DFT results

- ZnO [P63mc], +1% biaxial strain in the (11-20) plane: Tersoff (force field) (remark: without LO-TO splitting) maximum zone-center phonon frequency (no LO-TO splitting) 667 cm⁻¹
- LuYCsF7 [Amm2]: r²SCAN+D3(BJ) lowest optical phonon frequency at Γ (imaginary shown as negative) 52.16 cm⁻¹, average ε_∞ 2.231, orientationally averaged refractive index in the long-wavelength limit 1.494
- Ag2BiGaTe4 [I-4]: HSE06 calculated VBM–CBM gap 1.19 eV
- Ti3SSe5 [P3m1]: r²SCAN+rVV10 B_0 37 GPa
- ScRbGeCl6 [P312]: evGW0@r²SCAN calculated smallest direct gap 6.495 eV
- AlCu2Mn Heusler alloy [Fm-3m]: HSE06 (remark: without LO-TO splitting) maximum zone-center phonon frequency (no LO-TO splitting) 259 cm⁻¹
- Al2PdNiTa2 [C2/m]: SevenNet-l3i5 (machine-learned potential) (remark: without LO-TO splitting) maximum zone-center phonon frequency (no LO-TO splitting) 488 cm⁻¹
- HfNi4 [I4/m]: r²SCAN-L near-Fermi-level density of states (DOS, window half-width ≈ 0.2 eV) 1.111 states/eV per atom